Calculated properties

formula & space group & theory & result \\
\hline
C32H24N2O14Rh2 & P-1, no. 2 & r²SCAN+rVV10 & magnetisation 0.088 T \\
Ir2FeMn & P4/mmm, no. 123 & r2SCAN & magnetisation 0.14 T; spin polarisation at Fermi level -37 % \\
TiMn3O8 & P6_3mc, no. 186 & r²SCAN+U & magnetisation 0.84 T \\
Pt2Ni13 & P-1, no. 2 & r2SCAN & magnetisation 0.70 T; spin polarisation at Fermi level -69 % \\